DFT results

formula, space group, method, C_abs/V of a small sphere in water (400–700 nm) [μm²/μm³], C_abs/V of a small sphere in water (700–1350 nm) [μm²/μm³]
Y4GaSbTe2, P2/m, r²SCAN+rVV10, 15, 8.6